Al7 Co4 Cu3 (space group P3m1) (+0.8% uniaxial strain along [11-20]) was studied in MACE-MPA-0 (machine-learned potential), where its volume equals 13 Å³/atom.